{"formula": "Hf₃Zr₃N₄O₆", "sg": "Cm", "case": "+0.75% shear strain between [001] and [100]", "xc": "MACE-MPA-0 (machine-learned potential)", "energy relative to the unstrained cell [meV/atom]": 0.189, "shear stress [GPa]": 0.556}
{"formula": "ZrSn₃S₄Se₄", "sg": "P3m1", "case": "-1.2% biaxial strain in the (0001) plane", "xc": "PET-MAD-S 1.6+D3(BJ) (machine-learned potential)", "energy relative to the unstrained cell [meV/atom]": 3.276, "mean in-plane stress, positive in tension [GPa]": -1.781}
{"formula": "GeSiCSn", "sg": "P3m1", "case": "-2.4% uniaxial strain along [11-20], other dimensions held", "xc": "PET-OMat-S (machine-learned potential)", "energy relative to the unstrained cell [meV/atom]": 5.748, "uniaxial stress, positive in tension [GPa]": -4.111}
{"formula": "SnSb₂S₂Te₂", "sg": "R3m", "case": "-1.2% biaxial strain in the (0001) plane", "xc": "rev-vdW-DF2", "energy relative to the unstrained cell [meV/atom]": 2.017, "mean in-plane stress, positive in tension [GPa]": -0.948}